When Pt(110) on a rhombohedral LaAlO3(10-14) substrate, coincidence cell 2 is calculated with r2SCAN+rVV10, the minimum interfacial distance is 1.99 Å and the interface dipole potential is 0.879 eV. When CaCo2O4 in Cmcm is calculated with DFT (r2SCAN), the ρ is 5.58 g/cm³ and the cohesive energy (E_coh) is 5.04 eV atom⁻¹. We ran r2SCAN+rVV10 on Fm-3m Pt(110) on Pm-3m SrTiO3(110), fit 2 (remark: this method failed a lab check: work of separation) and found that its work of separation per unit area is 1.67 J m-2. We ran r2SCAN with HSE06 band edges on a Mo/Ga2AsSb(110) Schottky junction (remark: this method failed a lab check: a barrier's change between two contacts on one III–V crystal; this method failed a lab check: a barrier's change between two nitrides or other such compounds on Si or Ge) and found that its electron barrier height is 0.0553 eV and its hole barrier height is 0.356 eV. We ran HSE06+SOC on In0.8125Ga0.1875As0.5625P0.4375/In0.5Al0.5As0.5P0.5 on InP(001) and found that its CBO (second layer relative to the first layer) is 0.641 eV, its VBO (first layer relative to the second layer) is 0.255 eV, its calculated band gap Eg of the first layer is 0.880 eV and its calculated band gap Eg of the second layer is 1.78 eV. When the Os(0001)/VC(001) interface is calculated with r2SCAN+rVV10, the interface separation energy is 3.27 J m-2, the metal–substrate work of adhesion Wa (not exceeding 2σ_metal) is 3.27 J m-2, the contact angle θ is 95.9 deg and the metal–substrate distance is 1.62 Å. We ran r2SCAN+rVV10 on AlSb(110) on a SrGd2O4(001) substrate and found that its work of separation per unit area is 0.856 J m-2, its minimum interfacial distance is 1.76 Å and its interface dipole potential is 1.38 eV. We ran r2SCAN+rVV10 on Li2O(111) on a CaSc2O4(100) substrate and found that its work of separation per unit area is 0.952 J m-2, its minimum interfacial distance is 1.84 Å and its interface dipole potential is -1.43 eV. When a HfSi/ZnS(110) Schottky junction is calculated with DFT (r2SCAN), the interface energy E_int is -0.292 J m-2. We ran r2SCAN+rVV10 on CaF2(111) on an AgAlS2(101) substrate and found that its work of separation per unit area is 0.836 J m-2, its minimum interfacial distance is 1.74 Å and its interface dipole potential is -1.95 eV. When a c-BN(100)/PrOI(001) heterostructure is calculated with r2SCAN+rVV10 with HSE06 band edges (remark: 4f levels left out), the VBO (film relative to the substrate) is 0.423 eV and the CBO (film relative to the substrate) is 1.89 eV. When BaS(100) on an Y6WO12(01-12) substrate, coincidence cell 2 is calculated with r2SCAN+rVV10, the work of separation per unit area is 0.931 J m-2, the minimum interfacial distance is 2.54 Å and the interface dipole potential is 1.25 eV. When Ag2SeO4(011) on a Sr2Nb2O7(010) substrate is calculated with r2SCAN+rVV10, the work of separation per unit area is 0.908 J m-2, the minimum interfacial distance is 2.15 Å and the interface dipole potential is 0.261 eV. We ran r2SCAN+rVV10 on two-layer Mg3Si4O10(OH)2 (remark: this method failed a lab check: normal stiffness) and found that its interlayer normal stiffness is 76.6 GPa/nm. We ran vdW-DF-cx on MgBe2N2 in P-3m1 and found that its net magnetization is 0.00 Bohr magnetons per atom. When TiO2(110) [P42/mnm] on a tetragonal ZrO2(100) substrate is calculated with r2SCAN+rVV10, the work of separation per unit area is 1.29 J m-2, the minimum interfacial distance is 1.74 Å and the interface dipole potential is 1.62 eV. When Mo5Si3 on Si(111) is calculated with DFT (r2SCAN), the interface energy E_int is 1.43 J m-2. When a GaAs(111)B/TlInSe2(100) heterostructure is calculated with r2SCAN+rVV10 with HSE06 band edges, the VBO (film relative to the substrate) is -0.188 eV and the CBO (film relative to the substrate) is 0.169 eV. We ran r2SCAN+rVV10 with HSE06 band edges on a KMgF3(100)/CaO(100) heterostructure and found that its VBO (film relative to the substrate) is -3.94 eV and its CBO (film relative to the substrate) is 0.545 eV. We ran r2SCAN+rVV10 with HSE06 band edges on a Si(100)/tetragonal ZrO2(100) heterostructure and found that its VBO (film relative to the substrate) is 4.31 eV and its CBO (film relative to the substrate) is -0.270 eV. Measurements on the interface of Si with ZrO2 find a valence band offset of 3.15 eV (Si's edge is the higher, film, XPS) and a conduction band offset of 1.7 eV (ZrO2's edge is the higher, ultrathin film on Si, X-ray photoemission). When a SrSe(100)/KGa3(112) heterostructure is calculated with r2SCAN+rVV10 with HSE06 band edges, the VBO (film relative to the substrate) is -1.41 eV and the CBO (film relative to the substrate) is 1.01 eV. We ran r2SCAN+rVV10 with HSE06 band edges on a Sc2O3(100)/SrCO3(101) heterostructure and found that its VBO (film relative to the substrate) is 0.724 eV and its CBO (film relative to the substrate) is 0.00726 eV. We ran r2SCAN+rVV10 on Pt2B(0001) on a ZnSiN2(120) substrate and found that its minimum interfacial distance is 2.06 Å and its interface dipole potential is 0.360 eV. When C49-TiSi2 on BeTe(110) is calculated with DFT (r2SCAN), the interface energy E_int is 0.858 J m-2. We ran DFT (r2SCAN) on Mn4Fe10AlB4 in P-4m2 and found that its G is 108 GPa and its tensile modulus is 275 GPa. We ran DFT (r2SCAN) on Nb in Cu and found that its change in stacking fault energy per unit solute concentration is -1.70 mJ/m² per at.%, its stacking fault energy of the pure metal is 51.1 mJ/m² and its solute relaxation volume is 8.15 Å³. When HgCd2ZnS4 in Pmn21 is calculated with DFT (r2SCAN), the G is 20 GPa and the tensile modulus is 54 GPa. When Ti2AlN(0001)/cubic ZnS(111)B, coincidence cell 3 is calculated with r2SCAN+rVV10 with HSE06 band edges (remark: this method failed a lab check: a barrier's change between two metals on one substrate), the electron barrier height is 1.27 eV and the hole barrier height is 2.14 eV. We ran HSE06+SOC on the junction between GaAs0.6875Sb0.3125 and In0.1875Ga0.8125As on a (001) In0.25Al0.75As substrate and found that its CBO (second layer relative to the first layer) is -0.244 eV, its VBO (first layer relative to the second layer) is 0.309 eV, its calculated band gap Eg of the first layer is 0.834 eV and its calculated band gap Eg of the second layer is 0.900 eV. When a MgO(100)/Ba3MgNb2O9(01-11) heterostructure is calculated with r2SCAN+rVV10 with HSE06 band edges, the VBO (film relative to the substrate) is 0.560 eV and the CBO (film relative to the substrate) is 2.99 eV. When KF(100) on a GdNbO4(110) substrate is calculated with r2SCAN+rVV10, the work of separation per unit area is 0.770 J m-2, the minimum interfacial distance is 2.27 Å and the interface dipole potential is -1.19 eV. When Zn0.1875Cd0.8125Se/MgSe on Zn0.125Cd0.875Se(001) is calculated with HSE06+SOC, the CBO (second layer relative to the first layer) is 1.20 eV, the VBO (first layer relative to the second layer) is 0.743 eV, the calculated band gap Eg of the first layer is 1.48 eV and the calculated band gap Eg of the second layer is 3.42 eV.